Relaxed structures from a DFT study of In on Ga's site at the Ga core of the 90° Shockley partial in GaP (F-43m)

They can include metastable forms and reference structures, such as a clean host or a free molecule. Learned potentials proposed many of the starting structures, and made any amorphous part.

The defect in the dipole's cell (Ga287InP288, charge -2), relaxed in r2SCAN:
576
Lattice="18.8726 -18.9398 0.0166 21.1277 18.9398 -0.0294 0 0 15.4207" pbc="T T T"
Ga 21.836 -15.374 0.01
P 21.745 -13.01 0.009
Ga 17.298 -12.226 0.01
P 10.553 -9.87 0.016
P 17.274 -9.86 0.009
P 23.92 -9.83 0.006
Ga 19.505 -9.071 0.009
P 19.545 -6.709 0.013
P 26.161 -6.707 0.011
Ga 8.244 -5.895 0.015
Ga 15.105 -5.909 0.004
Ga 21.773 -5.911 0.011
Ga 28.377 -5.943 0.025
P 21.89 -3.552 0.016
P 28.432 -3.592 0.03
P 8.05 -3.547 0.02
P 15.239 -3.548 0.002
Ga 3.645 -2.751 0.011
Ga 17.507 -2.762 0.008
Ga 24.118 -2.746 0.004
P 17.828 -0.411 0.01
P 24.413 -0.398 0.009
Ga 1.054 0.399 0.011
Ga 7.548 0.434 0.045
Ga 20.06 0.4 -0.002
P 27.055 2.714 0.006
P 34.072 2.708 -0.003
P 20.332 2.756 0.006
P 13.807 2.88 -0.005
Ga 16.001 3.601 0.004
Ga 22.577 3.554 0.005
P 29.418 5.835 0.021
P 16.072 5.944 0.006
P 22.679 5.917 0.004
Ga 18.278 6.719 0
Ga 24.92 6.699 0.008
Ga 31.66 6.667 -0.011
P 11.666 9.061 -0.013
P 18.295 9.072 -0.002
P 24.947 9.065 -0.001
Ga 13.877 9.819 0.02
Ga 27.183 9.85 0.004
Ga 20.503 9.866 -0.007
P 20.462 12.226 -0.016
P 27.149 12.216 -0.009
Ga 16.048 12.949 -0.014
Ga 22.675 13.02 -0.016
Ga 18.124 16.149 -0.024
P 3.3 -0.396 0.064
Ga 29.372 3.424 0.057
P 13.853 12.16 0.051
Ga 30.649 -2.897 0.183
Ga 13.381 0.576 0.238
P 31.219 -0.605 0.675
Ga 11.153 0.617 1.299
P 33.292 -0.599 1.609
P 10.551 2.857 1.831
P 16.321 -16.173 1.927
Ga 18.534 -15.371 1.936
P 18.425 -13.012 1.935
P 25.035 -12.967 1.918
Ga 13.903 -12.265 1.935
Ga 20.642 -12.222 1.936
P 13.906 -9.877 1.934
P 20.612 -9.862 1.935
P 27.217 -9.852 1.919
Ga 16.151 -9.077 1.94
Ga 22.826 -9.061 1.936
Ga 29.439 -9.132 1.931
Ga 9.436 -9.032 1.947
P 29.432 -6.803 1.937
P 16.197 -6.704 1.946
P 22.858 -6.706 1.937
P 9.452 -6.631 1.937
Ga 11.731 -5.854 1.898
Ga 18.444 -5.917 1.943
Ga 25.076 -5.924 1.934
P 25.164 -3.567 1.934
P 11.863 -3.484 1.899
Ga 33.742 -2.913 1.908
Ga 20.817 -2.75 1.942
Ga 27.381 -2.803 1.944
Ga 14.174 -2.71 1.935
P 21.092 -0.394 1.949
P 27.631 -0.443 1.884
Ga 23.337 0.412 1.919
Ga 37.784 0.41 1.896
P 4.063 2.768 1.921
P 17.039 2.753 1.932
P 23.676 2.764 1.938
Ga 32.818 3.42 1.914
Ga 25.963 3.529 1.936
Ga 6.228 3.628 1.895
Ga 19.254 3.552 1.936
Ga 12.718 3.68 1.901
P 32.782 5.83 1.912
P 19.358 5.914 1.93
P 26.042 5.905 1.937
P 12.763 6.005 1.925
Ga 14.981 6.717 1.933
Ga 21.579 6.713 1.931
Ga 8.364 6.752 1.876
P 14.987 9.056 1.941
P 21.61 9.077 1.924
P 28.332 9.06 1.932
Ga 17.189 9.843 1.928
Ga 23.835 9.872 1.925
P 17.152 12.193 1.921
P 23.806 12.238 1.916
Ga 19.347 12.999 1.914
Ga 26.034 13.044 1.921
P 19.239 15.356 1.9
Ga 21.426 16.167 1.901
P 21.129 18.53 1.908
Ga 31.63 -6.054 2.022
P 18.571 -3.554 1.952
P 4.795 -3.53 1.957
Ga 7.017 -2.681 1.994
P 14.634 -0.387 1.986
Ga 4.44 0.412 1.981
Ga 16.831 0.39 1.963
P 30.47 2.635 2.037
Ga 28.306 6.662 1.952
P 31.586 -3.723 2.134
P 6.723 -0.32 2.098
Ga 29.814 0.336 2.309
P 11.308 -0.348 3.521
P 36.608 -0.415 3.742
Ga 34.302 0.376 3.659
P 34.841 -3.622 3.85
Ga 10.767 -2.644 3.8
Ga 1.078 0.405 3.845
Ga 26.595 0.374 3.789
P 34.045 2.729 3.815
P 13.738 2.764 3.818
P 7.276 2.896 3.838
Ga 36.29 3.543 3.815
Ga 9.472 3.67 3.776
P 9.462 6.007 3.8
Ga 31.67 6.669 3.848
P 20.457 12.211 3.843
P 27.218 12.293 3.842
Ga 22.668 13.009 3.842
P 22.545 15.368 3.835
Ga 18.122 16.169 3.812
P 19.645 -16.174 3.863
Ga 21.848 -15.374 3.869
P 15.063 -13.031 3.858
P 21.742 -13.017 3.864
Ga 17.296 -12.234 3.861
Ga 23.944 -12.219 3.861
P 10.555 -9.871 3.87
P 17.277 -9.869 3.862
P 23.906 -9.869 3.862
Ga 19.507 -9.077 3.863
Ga 26.116 -9.102 3.853
Ga 12.795 -9.048 3.862
P 26.117 -6.766 3.862
P 12.826 -6.661 3.855
P 19.55 -6.715 3.865
Ga 28.339 -6.081 3.864
Ga 15.089 -5.885 3.877
Ga 21.776 -5.912 3.864
Ga 8.337 -5.769 3.87
P 28.321 -3.765 3.857
P 21.895 -3.553 3.866
P 15.207 -3.515 3.903
P 8.357 -3.354 3.871
Ga 3.619 -2.764 3.872
Ga 24.122 -2.76 3.86
Ga 17.489 -2.745 3.887
P 3.3 -0.403 3.867
P 17.808 -0.394 3.936
P 24.375 -0.402 3.857
Ga 13.52 0.384 3.893
Ga 20.053 0.405 3.9
P 27.061 2.715 3.885
P 20.337 2.762 3.867
Ga 15.95 3.536 3.854
Ga 22.58 3.563 3.862
P 16.045 5.896 3.857
P 22.689 5.93 3.859
P 29.419 5.851 3.905
Ga 11.67 6.749 3.853
Ga 18.257 6.689 3.858
Ga 24.931 6.72 3.858
P 18.285 9.047 3.852
P 11.664 9.081 3.859
P 24.972 9.096 3.851
Ga 13.887 9.799 3.876
Ga 20.494 9.851 3.852
Ga 27.216 9.902 3.851
P 13.873 12.13 3.904
Ga 16.049 12.962 3.85
Ga 29.394 3.453 3.961
Ga 30.445 -2.927 4.061
Ga 7.722 0.588 4.096
P 29.868 -0.62 4.592
Ga 9.941 0.581 5.164
P 27.821 -0.597 5.549
P 33.452 -0.467 5.628
Ga 37.722 0.395 5.693
P 10.515 2.827 5.683
Ga 8.368 6.744 5.743
P 19.232 15.368 5.746
P 21.116 18.54 5.73
P 16.295 -16.182 5.777
Ga 18.518 -15.385 5.787
P 18.415 -13.022 5.791
P 25.035 -12.974 5.799
Ga 13.942 -12.229 5.789
Ga 20.634 -12.23 5.792
P 13.929 -9.856 5.784
P 20.606 -9.869 5.792
P 27.218 -9.853 5.782
Ga 16.169 -9.068 5.791
Ga 22.819 -9.069 5.788
Ga 29.435 -9.112 5.806
Ga 9.438 -9.032 5.797
P 29.429 -6.778 5.813
P 16.215 -6.703 5.79
P 22.85 -6.715 5.793
P 9.449 -6.633 5.797
Ga 31.64 -6.052 5.84
Ga 18.46 -5.917 5.795
Ga 25.068 -5.949 5.792
Ga 11.708 -5.823 5.787
P 4.801 -3.553 5.784
P 18.598 -3.557 5.799
P 25.14 -3.598 5.796
P 11.764 -3.43 5.8
Ga 27.355 -2.905 5.776
Ga 20.842 -2.751 5.801
Ga 33.732 -2.832 5.759
Ga 7.02 -2.696 5.784
Ga 14.089 -2.679 5.836
P 21.147 -0.398 5.808
Ga 4.293 0.402 5.822
Ga 23.38 0.417 5.801
P 4.061 2.77 5.784
P 17.017 2.754 5.793
P 23.675 2.771 5.794
Ga 19.246 3.545 5.791
Ga 25.945 3.549 5.788
Ga 32.913 3.529 5.786
Ga 6.239 3.618 5.789
Ga 12.718 3.578 5.753
P 12.747 5.933 5.768
P 19.353 5.91 5.788
P 26.039 5.92 5.789
P 32.838 5.903 5.772
Ga 14.963 6.682 5.786
Ga 21.577 6.707 5.786
Ga 28.293 6.702 5.806
P 14.984 9.024 5.795
P 21.609 9.071 5.78
P 28.326 9.086 5.785
Ga 17.185 9.827 5.778
Ga 23.836 9.863 5.779
P 17.156 12.178 5.768
P 23.803 12.227 5.769
Ga 19.345 13.006 5.765
Ga 26.029 13.028 5.766
Ga 21.422 16.176 5.756
P 31.61 -3.717 5.899
P 6.48 -0.38 5.856
Ga 16.673 0.401 5.854
P 30.68 2.694 5.889
P 14.377 -0.325 5.953
Ga 31.307 0.387 6.132
P 9.792 -0.37 7.375
Ga 34.521 0.345 7.55
Ga 10.402 -2.665 7.623
Ga 9.488 3.634 7.627
P 19.633 -16.176 7.718
Ga 21.837 -15.375 7.722
P 15.069 -13.027 7.718
P 21.744 -13.012 7.72
Ga 17.299 -12.229 7.722
Ga 23.939 -12.18 7.713
P 10.558 -9.858 7.727
P 17.28 -9.863 7.721
P 23.92 -9.831 7.716
Ga 12.802 -9.057 7.711
Ga 19.51 -9.071 7.722
Ga 26.136 -9.056 7.707
P 12.846 -6.677 7.692
P 19.555 -6.708 7.725
P 26.161 -6.706 7.721
Ga 8.265 -5.875 7.727
Ga 15.106 -5.904 7.717
Ga 21.784 -5.908 7.725
Ga 28.381 -5.949 7.74
P 28.441 -3.589 7.737
P 34.835 -3.647 7.677
P 8.175 -3.513 7.727
P 15.239 -3.543 7.715
P 21.916 -3.545 7.728
Ga 3.653 -2.752 7.722
Ga 17.511 -2.756 7.725
Ga 24.15 -2.749 7.73
P 17.838 -0.407 7.727
P 24.544 -0.401 7.661
P 36.739 -0.425 7.651
Ga 1.046 0.398 7.721
Ga 20.076 0.401 7.725
Ga 26.853 0.387 7.654
P 27.108 2.739 7.686
P 34.069 2.699 7.695
P 7.327 2.781 7.696
P 20.336 2.759 7.721
P 13.807 2.887 7.709
Ga 36.29 3.546 7.691
Ga 16 3.606 7.719
Ga 22.581 3.558 7.724
P 16.071 5.947 7.72
P 22.683 5.921 7.717
P 29.426 5.874 7.723
P 9.456 5.975 7.664
Ga 11.667 6.72 7.694
Ga 18.276 6.722 7.714
Ga 24.926 6.702 7.722
Ga 31.675 6.684 7.704
P 11.662 9.057 7.708
P 18.294 9.075 7.712
P 24.955 9.071 7.711
Ga 13.883 9.79 7.719
Ga 20.503 9.869 7.706
Ga 27.192 9.865 7.717
P 13.866 12.122 7.738
P 20.463 12.229 7.697
P 27.165 12.236 7.702
Ga 16.048 12.947 7.689
Ga 22.676 13.023 7.696
P 22.565 15.383 7.685
Ga 18.12 16.149 7.675
P 3.295 -0.398 7.775
Ga 7.589 0.396 7.759
Ga 29.415 3.483 7.767
Ga 30.671 -2.907 7.881
Ga 13.381 0.589 7.952
P 31.264 -0.609 8.295
Ga 11.157 0.589 9.011
P 33.309 -0.603 9.318
P 11.778 -3.429 9.488
P 10.545 2.836 9.539
P 16.311 -16.179 9.641
Ga 18.525 -15.375 9.647
P 18.423 -13.015 9.647
P 25.035 -12.97 9.625
Ga 13.906 -12.269 9.645
Ga 20.641 -12.221 9.647
P 13.914 -9.881 9.639
P 20.617 -9.86 9.647
P 27.212 -9.845 9.631
Ga 16.156 -9.076 9.649
Ga 22.831 -9.055 9.648
Ga 29.43 -9.116 9.649
P 9.451 -6.631 9.65
Ga 11.713 -5.819 9.585
Ga 33.742 -2.92 9.613
Ga 14.133 -2.699 9.618
P 21.17 -0.393 9.644
P 27.714 -0.431 9.65
Ga 23.455 0.398 9.628
Ga 37.746 0.4 9.604
P 4.064 2.768 9.631
P 17.04 2.758 9.645
P 23.704 2.758 9.639
Ga 32.811 3.415 9.623
Ga 6.231 3.622 9.599
Ga 19.256 3.555 9.649
Ga 12.71 3.673 9.614
P 32.789 5.829 9.62
P 19.359 5.917 9.642
P 26.056 5.892 9.641
P 12.759 6 9.639
Ga 14.977 6.716 9.647
Ga 21.58 6.715 9.643
Ga 8.36 6.759 9.584
P 21.612 9.08 9.636
P 28.334 9.065 9.643
Ga 17.183 9.848 9.639
Ga 23.839 9.874 9.636
P 17.144 12.2 9.632
P 23.81 12.241 9.627
Ga 19.34 13.005 9.624
Ga 26.039 13.048 9.632
P 19.227 15.361 9.607
Ga 21.415 16.169 9.606
P 21.104 18.53 9.609
Ga 9.44 -9.031 9.661
P 29.423 -6.785 9.664
P 16.206 -6.703 9.653
P 22.87 -6.699 9.651
Ga 31.644 -6.103 9.697
Ga 18.454 -5.915 9.653
Ga 25.089 -5.909 9.652
P 18.596 -3.551 9.655
P 25.198 -3.553 9.657
P 4.822 -3.526 9.658
Ga 27.424 -2.784 9.679
Ga 7.056 -2.68 9.694
Ga 20.846 -2.745 9.655
P 14.633 -0.382 9.694
Ga 4.441 0.411 9.687
Ga 16.831 0.394 9.673
P 30.473 2.666 9.717
Ga 25.99 3.51 9.655
Ga 28.312 6.669 9.668
P 14.983 9.056 9.657
P 31.618 -3.802 9.784
P 6.728 -0.323 9.808
Ga 29.905 0.349 9.936
P 11.309 -0.344 11.24
Ga 34.246 0.337 11.413
P 12.826 -6.659 11.531
Ga 10.766 -2.643 11.459
P 36.599 -0.413 11.471
Ga 1.062 0.404 11.547
P 34.018 2.705 11.532
P 13.739 2.765 11.529
P 7.271 2.906 11.548
Ga 36.263 3.524 11.53
Ga 9.466 3.684 11.473
P 9.46 6.018 11.504
Ga 22.663 13.011 11.55
P 22.539 15.37 11.536
Ga 18.114 16.179 11.525
P 19.641 -16.173 11.572
Ga 21.845 -15.371 11.576
P 15.057 -13.043 11.569
P 21.745 -13.012 11.573
Ga 17.289 -12.24 11.572
Ga 23.947 -12.207 11.566
P 10.558 -9.875 11.581
P 17.277 -9.872 11.573
P 23.918 -9.853 11.572
Ga 19.508 -9.076 11.574
Ga 26.127 -9.07 11.566
Ga 12.795 -9.048 11.556
P 19.558 -6.713 11.576
P 26.143 -6.728 11.579
Ga 28.355 -5.974 11.59
Ga 15.09 -5.883 11.576
Ga 21.785 -5.905 11.578
Ga 8.337 -5.769 11.584
P 28.386 -3.644 11.616
P 34.831 -3.61 11.571
P 15.212 -3.513 11.572
P 21.92 -3.548 11.579
P 8.358 -3.354 11.593
Ga 3.614 -2.763 11.566
Ga 17.495 -2.744 11.574
Ga 24.155 -2.745 11.594
P 3.289 -0.402 11.567
P 17.827 -0.394 11.63
P 24.471 -0.398 11.583
Ga 13.523 0.386 11.603
Ga 20.082 0.4 11.587
P 27.078 2.714 11.604
P 20.348 2.759 11.57
Ga 15.949 3.542 11.565
Ga 22.595 3.553 11.569
P 29.425 5.846 11.614
P 16.043 5.902 11.572
P 22.695 5.923 11.564
Ga 18.255 6.694 11.568
Ga 24.939 6.711 11.565
Ga 31.672 6.661 11.56
Ga 11.668 6.757 11.563
P 11.663 9.089 11.569
P 18.281 9.052 11.563
P 24.975 9.089 11.558
Ga 13.886 9.811 11.593
Ga 20.491 9.855 11.562
Ga 27.217 9.899 11.565
P 13.865 12.14 11.619
P 20.452 12.215 11.552
P 27.219 12.291 11.555
Ga 16.039 12.977 11.563
Ga 30.567 -2.874 11.685
P 30.999 -0.63 11.668
Ga 26.754 0.342 11.681
Ga 29.392 3.442 11.667
Ga 7.717 0.598 11.801
Ga 9.935 0.622 12.855
P 11.849 -3.476 13.394
Ga 37.724 0.389 13.407
P 10.514 2.859 13.379
P 21.12 18.541 13.445
P 16.289 -16.185 13.489
Ga 18.512 -15.385 13.497
P 18.416 -13.021 13.501
P 25.034 -12.962 13.506
Ga 13.927 -12.24 13.496
Ga 20.635 -12.227 13.502
P 13.92 -9.861 13.487
P 20.61 -9.864 13.503
P 27.221 -9.844 13.491
Ga 16.162 -9.072 13.497
Ga 22.825 -9.058 13.498
Ga 29.435 -9.09 13.511
Ga 9.438 -9.035 13.507
P 29.432 -6.756 13.521
P 16.209 -6.705 13.494
P 22.864 -6.703 13.506
P 9.451 -6.634 13.508
Ga 11.726 -5.85 13.474
Ga 18.455 -5.918 13.5
Ga 25.083 -5.91 13.507
P 4.774 -3.555 13.483
P 18.589 -3.558 13.497
P 25.194 -3.563 13.522
Ga 20.836 -2.754 13.5
Ga 33.738 -2.8 13.494
Ga 6.982 -2.694 13.484
Ga 14.13 -2.688 13.516
Ga 27.395 -2.705 13.527
P 21.143 -0.401 13.505
P 27.928 -0.446 13.537
P 33.488 -0.449 13.459
Ga 4.283 0.404 13.523
Ga 23.38 0.404 13.494
P 4.057 2.774 13.491
P 17.021 2.752 13.498
P 23.68 2.763 13.502
Ga 19.25 3.542 13.493
Ga 25.954 3.546 13.508
Ga 32.875 3.486 13.5
Ga 6.229 3.633 13.493
Ga 12.722 3.586 13.461
P 12.751 5.939 13.476
P 19.355 5.908 13.493
P 26.039 5.917 13.501
P 32.825 5.874 13.486
Ga 14.963 6.696 13.5
Ga 21.579 6.703 13.491
Ga 28.297 6.685 13.519
Ga 8.368 6.753 13.451
P 14.979 9.041 13.515
P 21.608 9.068 13.486
P 28.328 9.074 13.498
Ga 17.183 9.834 13.489
Ga 23.834 9.858 13.485
P 17.15 12.184 13.48
P 23.798 12.223 13.476
Ga 19.339 13.01 13.477
Ga 26.024 13.024 13.475
P 19.227 15.37 13.459
Ga 21.418 16.177 13.464
Ga 31.639 -6.014 13.561
P 31.611 -3.687 13.614
P 6.47 -0.372 13.557
Ga 16.681 0.399 13.551
P 30.635 2.646 13.599
P 14.387 -0.332 13.655
Ga 31.167 0.304 13.764
P 9.749 -0.243 15.075
In 10.427 -2.664 15.346
Ga 26.684 0.348 15.304
Ga 34.573 0.372 15.305
Ga 9.485 3.639 15.334
P 19.634 -16.176 15.427
P 15.067 -13.019 15.428
Ga 23.939 -12.178 15.424
Ga 12.797 -9.066 15.418
Ga 26.136 -9.056 15.418
P 12.845 -6.686 15.4
P 34.838 -3.649 15.4
P 36.773 -0.423 15.39
P 7.313 2.809 15.404
Ga 36.29 3.557 15.402
P 9.458 5.98 15.372
Ga 11.67 6.724 15.4
P 22.561 15.38 15.393
